Calculated properties

HSE06 run on Cd2Hg2Zn3Te7 (Cm, no. 8) finished: computed widest gap near the Fermi level = 0.986 eV, computed gap between filled and empty levels = 0.986 eV
PBEsol run on ordered Hf0.5Ti0.5Cr2 (F-43m, no. 216), neutral hafnium on the titanium site (HfTi), 24-atom cell, chemical potentials of the pure elements finished: formation energy = 0.07 eV
HISS run on Sc3NiAl3Si2 (P-62m, no. 189), (10-10) facet, 5.7 Å thin film finished: density of states within about 0.2 eV of the Fermi level = 0.317 states/eV per atom
r2SCAN run on Sc8CuC4 (P-1, no. 2), magnesium substitutional on scandium (MgSc) (site 1 of 2), substituted fraction x = 1/16 finished: substitution energy = 0.79 eV